Simulation summary

[PBEsol] CaYS2 (space group P63/mmc), (11-20) surface, 9.7 Å film: work function = 2.51 eV
[r²SCAN+D3(BJ)-ATM] Sc3Ge4 (space group Cmcm), neutral Ge interstitial, 42-atom cell: density of states within about 0.4 eV of the Fermi level = 0.339 states/eV per atom
[r²SCAN] Mo3N2 (10-11) surface (space group R-3m), 9.8 Å thin film: mean distance to the nearest neighbour = 2.110 Å, distance between the film's outermost nuclei = 8.316 Å, shortest distance between two atoms = 2.062 Å
[SCAN] LiO2 (space group Pbca), (001) surface, 11.0 Å film: electron affinity = 4.68 eV